Calculated properties

| crystal | system | functional | remark | share of the carriers on layer 3 from the bottom with 1×10¹³ holes per cm² | share of the carriers on layer 4 from the bottom with 1×10¹³ holes per cm² | share of the carriers on layer 1 from the bottom with 0.3×10¹³ holes per cm² | share of the carriers on layer 2 from the bottom with 0.3×10¹³ holes per cm² | share of the carriers on layer 3 from the bottom with 0.3×10¹³ holes per cm² | share of the carriers on layer 4 from the bottom with 0.3×10¹³ holes per cm² |
|---|---|---|---|---|---|---|---|---|---|
| 4-layer MoS2 with AbA BcB AbA BcB stacking | site order bottom to top, uppercase = anion, symmetric double-gate doping, T_el = 300 K, fixed ions | DFT-LDA | not checked against measurements | 0.35 | 0.11 | 0.11 | 0.44 | 0.36 | 0.10 |